Calculated properties

At the DD-r2SCAN level, the Fe_Si defect in α-quartz SiO2 (space group P3221) (spin state with total moment 4 μB for defect charge 0 and 5 μB for defect charge -1, metastable form of the defect at charge -1) shows a configuration coordinate displacement ΔQ for the 0/-1 transition of 2.70 amu^½ Å and a largest atom displacement on changing charge state, 0/-1 of 0.26 Å. According to transition-state theory on r2SCAN+rVV10, the reaction Si-N + H2O → Si-OH + H-N of one molecule with one Si-N bond in a-SiCN:H with 39 at.% H (modeled as Si36N22C28H54) (one representative bond, d(Si–N) = 1.72 Å, attacked Si bound to 3 N + 1 C, leaving N to 1 H + 2 Si, angles to the bond at N = 118°, 128°) (remark: not checked against measurements; the glass is a bond-switching model; other bonds change too; may be several orders of magnitude too high; rough, as the saddle's unstable mode wasn't resolved; leaves out any barrier to the bond's final parting; no tunnelling or back reaction) has a base-10 logarithm of the unimolecular rate constant in s⁻¹ for reaction of the pre-reactive complex at 25 °C of -22.3 and a reaction rate per bond at 25 °C in equilibrium with a gas reservoir at 1 bar (log10 of the value in s⁻¹) of -24.8. According to binary-encounter-Bethe (BEB) theory on Hartree-Fock orbitals with an ωB97M-V threshold, gaseous Ni(CO)3(py) (name: tricarbonyl(pyridine)nickel) (remark: not checked against measurements; its ionization threshold is unsure; Hartree-Fock's electronic state may differ from DFT's) has a total cross section for ionization by electron impact at 8 eV of 0.153 Å², a total cross section for ionization by electron impact at 10 eV of 0.519 Å², a total cross section for ionization by electron impact at 12 eV of 1.24 Å², a total cross section for ionization by electron impact at 15 eV of 2.53 Å², a total cross section for ionization by electron impact at 20 eV of 5.78 Å² and a total cross section for ionization by electron impact at 30 eV of 12.5 Å². At the rev-vdW-DF2 level, the WO(C2H5)Cl3/W(110) adsorption system (remark: this method missed its lab check; some starts fell apart, so it may be short-lived) shows an E_f [W(s)/CH4(g)/HCl(g)/H2O(g)/H2(g) references] of -3.90 eV. At the r2SCAN-D4//ωB97X-D3(BJ) level, O⁺ fragment ion production via e⁻ + InOF → InF + O⁺ + 2e⁻ in the gas phase (remark: not checked against measurements) shows an Eth (thermochemical, 0 K) of 15.88 eV. According to PBE0-D3(BJ)//ωB97X-D3(BJ), gaseous IrCp(thf)⁻ (quartet, in loosely held pieces, anion of: (cyclopentadienyl)(tetrahydrofuran)iridium) (remark: a ground state's spin is unsure) has an electronic energy of the S = 1/2 state relative to the S = 3/2 state of 0.13 eV. According to HISS, a-In-Ga-O (In:Ga = 3:1) containing an H_i defect (sample mean) (remark: a learned potential made the glass; the activation energy is too high, to judge by measurements) has a percolation barrier for migration, referenced to the deepest site, charge +1 of 1.36 eV. At the DD-r2SCAN level, As on O's site in β-Ga2O3 (space group C2/m) (on the O site with 3 Ga neighbours at a mean 1.91 Å, net spin 0 μB at charge +3 and 1 μB at charge +2, in a metastable form at charge +3) (remark: it has rearranged away from the named sites; a lower electronic state was found; one charge is never the lowest (negative U); the carrier changes its orbital on the way; from an extrapolated curve; such barriers missed their lab check, and real ones can be far lower) shows a classical thermal barrier for electron capture from the 1D configuration-coordinate model, starting charge state +3 of 0.02 eV. At the rev-vdW-DF2 + harmonic transition-state theory level, diffusion of subsurface N toward the Si-terminated C54-TiSi2(111) surface (axes a < b < c, 1.5 N atoms/nm², from its most stable site up to 2.15 Å deep to that on the surface) (remark: not checked against measurements; the clean surface is partly reconstructed) shows a lg(k/s⁻¹) at 200 °C of 7.8, a lg(k/s⁻¹) at 300 °C of 8.7 and a lg(k/s⁻¹) at 400 °C of 9.4. According to LAK on r2SCAN geometries, an O atom (neighbours Zn at 1.91 Å (which has 4 O), Zn at 1.97 Å (4 O), In at 2.15 Å (5 O), In at 2.36 Å (6 O); 2.5 Å from the defect) at an O vacancy holding one H (charge 0; as H on metal; the missing O was bonded to 1 In, 1 Ga and 2 Zn; nearest metals In at 1.7 Å, In at 2.2 Å, In at 2.3 Å, Zn at 2.9 Å and Ga at 3.4 Å) in amorphous multicomponent oxide with In, Ga and Zn cations in a mole ratio of 4:2:3 (remark: not checked against measurements; a learned potential made the glass; this form is never the stable one in HSE06) has a Fermi contact coupling A_iso of ¹⁷O of -25.0 MHz, a ¹⁷O hyperfine principal value (smallest in magnitude) of -17.2 MHz, an oxygen-17 principal hyperfine parameter A of intermediate magnitude of -17.3 MHz and a ¹⁷O hyperfine coupling Azz (largest-magnitude principal value) of -40.7 MHz. At the PBEsol level, Mg_Mo at the 1/2⟨111⟩ screw dislocation in Mo (space group Im-3m) (dislocation with b = 1/2⟨111⟩ lying along ⟨111⟩, defect–image distance 8.1 Å along the line) shows a shortest interatomic distance to Mg in the bulk crystal of 2.76 Å and a Löwdin charge of Mg in the bulk of 1.17 e. According to rev-vdW-DF2//r2SCAN+rVV10, the reaction RuO4 → RuO4* (in which the surface's Si-N bond parts) at a full inhibitor layer of benzotriazole (bound by benzotriazole + NH2* → C6H4N3* + NH3; 3.4 per nm²) on amorphous Si3N4 with surface densities of 4.3 NH2 and 4.3 NH per nm² (simulation cell cross-section 1.16 nm²) (remark: not checked against measurements; a structure isn't fully relaxed; from a constrained structure, not a true saddle; its edge-sharing tetrahedra may be unusually reactive; one patch of a glass that a learned potential made; the slab has a lower form) has an apparent barrier (transition state vs. separated reactants) of 2.92 eV, a barrier height measured from the adsorbed state of 3.44 eV and a ΔETS, inhibited minus uninhibited surface, each at its best site of 2.59 eV. According to PBEsol ΔSCF on r2SCAN+rVV10 geometries, a C atom (in C5HF6O2; bonded to O and 2 C; one of 2 alike) of reacted hexafluoroacetylacetone (enol) (split into C5HF6O2 (on Hf) and H (on O)) on a-HfO2 with OH coverage of 6.7 nm⁻² (areal coverage of 0.84 per square nanometer) (remark: its lab check passed, but had no case like this; one small patch, and a learned potential made the glass; other products may be lower; less sure, as electrons probably drifted into a level that the hole pulls down) has a binding energy Eb of the carbon 1s level with respect to the vacuum level of the surface without adsorbates (calibrated to one measured line) of 291.87 eV. At the r2SCAN on r2SCAN+rVV10 geometries level, an Mg_Ga + O_N complex at the (21-30)-plane 180° domain wall in wurtzite GaN (IDB* structure, kink-kink separation 2.5 cells, kink-mediated wall motion using the existing kinks, charge q = 0, defect at (0.333, 0.667, 0) + (-0.333, 0.333, 0) in nonpolar-parent fractional coordinates, areal density 1/(87 Å²) on the wall) (remark: not checked against measurements) shows a binding energy of the defect to the domain wall, positive for attraction of 0.243 eV and a magnitude of the defect energy difference between the two domains of 0.000 eV. At the r2SCAN-D4//ωB97X-D3(BJ) level, gaseous TeMe(vinyl) (name: methyl(vinyl)tellurium) (remark: not checked against measurements; the ion is at best metastable) shows an adiabatic EA with the anion optimized to a complex of weakly interacting fragments of -0.03 eV and an anion vertical detachment energy (anion consists of loosely bound fragments) of 2.00 eV. According to r2SCAN, niobium nitride (NbN) (space group Fm-3m) (under uniaxial tension along [111], all other stress components relaxed) (remark: in r2SCAN the structure is unstable, or nearly so, even before it's strained) has a true tensile stress at 30% strain of 71.6 GPa, a true tensile stress at 32.5% strain of 78.1 GPa, a true tensile stress at 35% strain of 84.0 GPa, a true tensile stress at 37.5% strain of 89.2 GPa, a true tensile stress at 40% strain of 93.6 GPa and a true tensile stress at 42.5% strain of 97.1 GPa.